| Formula | Case | Theory | Remark | Result |
|---|---|---|---|---|
| 4H-silicon carbide | W interstitial defect (W_i), 4H polytype, charge +4, atom: C with 1 W at 1.87 Å and 3 Si at 1.89 to 2.06 Å, 1.9 Å from the defect | HSE06 ΔSCF on r²SCAN geometries | such values missed their lab check | C 1s BE shift referenced to the same crystallographic site in the pristine host 2.93 eV; C 1s BE shift referenced to the mean over C sites in the pristine host 2.90 eV |
| amorphous In-Zn-O with In:Zn = 2:1 | In atom (bonded to 5 O; 3.53 Å from the defect) at an O vacancy holding one H (charge -1; as H on metal; the missing O was bonded to 3 In and 1 Zn; nearest metals In at 1.8 Å, In at 2.3 Å, Zn at 2.7 Å, In at 3.7 Å and In at 3.8 Å) | DFT (r2SCAN) | such values missed their lab check, which had only other elements; a learned potential made the glass; it may ionize in a larger cell; metals trap two of the electrons, and in HSE06 such forms are almost never as stable as charge +1; the sign means little, as η is near 1 | ¹¹⁵In C_Q -244 MHz; EFG asymmetry parameter η 0.97 |
| Al(CH3)3I* → Al(CH3)3* + I* on η2-CuAl(001) (Al/Cu-terminated, axis convention b < c < a) | - | r²SCAN+rVV10//rev-vdW-DF2 | this method puts whole depositions too far uphill | ΔE_rxn (species adsorbed separately) -0.52 eV |
| (111)-oriented germanium in which every top surface atom carries one H atom | etch step (*Ge)GeF3 + HF(g) → *GeH + GeF4(g) (HF breaking the last Ge-Ge back bond), 1.25 nm² cell | RPBE//r²SCAN+rVV10 | not checked against measurements | binding energy of the reactant to the surface (negative if bound) -0.08 eV; relative energy of the separated products (separated reactants = 0) 0.34 eV; final-state energy relative to the separated reactants (products still adsorbed) 0.59 eV; desorption energy of the gas-phase product -0.24 eV |
| Ta in place of one Mo atom 2.5 Å below the Mo(111) surface | - | rev-vdW-DF2 | - | vertical position of Ta above the clean surface's outermost atoms -2.46 Å; deviation of the tantalum atom from the regular lattice position 0.01 Å; shortest Ta–Mo distance 2.54 Å; QTAIM charge of Ta 0.61 e; Δr_max (host atoms) 0.08 Å |
| the aqueous cleavage of the Si-Si bond of SiH(SiH3)(OH)-SiH3 (a cluster model of silicon) by HF with H3O⁺ | 3 further explicit waters, etchant at 1 mol/L, its parts already together, an alternative to the lowest path found, associative path | DLPNO-CCSD(T)/CBS//B3LYP-D4 plus ωB97M-V/SMD solvation | this method missed its lab check | effective activation Gibbs energy at 25 °C (maximum rise above the lowest preceding minimum, reactants included) 122.9 kJ/mol |
| amorphous SrTiO3 | reaction Sr-O + HF → Sr-F + H-O of one molecule with one Sr-O bond, at one 2.54 Å bond picked for a low product, with the attacked Sr bonded to 7 O, and the leaving O to 1 Ti and 3 Sr at angles of 100°, 104° and 146° to the bond, in the product | r²SCAN+rVV10 | a learned potential made the glass; other bonds change too; the molecule falls apart with no barrier; the attacked bond doesn't fully break | distance between the attacked Sr and the leaving O 2.77 Å; r(Sr_attacked–F_molecule) 2.48 Å; F(molecule)–H(transferred) distance 1.65 Å; leaving O–transferred H separation 0.98 Å |
| (-111)-oriented monoclinic HfO2 after surface hydroxylation (2.3 × 10¹⁴ terminal and 2.3 × 10¹⁴ bridging OH groups/cm²) | S atom (bonded to 3 F, and to O of the surface) of intact adsorbed SF4, coverage 0.76 per nm² | PBEsol ΔSCF on r²SCAN+rVV10 geometries | its lab check passed, but had no case like this; partly dissociated, with a bond stretched by over 18%; at best metastable, as a reacted form is lower; less sure, as electrons probably drifted into a level that the hole pulls down; functionals disagree widely | S 2p3/2 core-level binding energy (CLBE, from the surface's pre-adsorption vacuum level, aligned to one measured peak) 174.80 eV |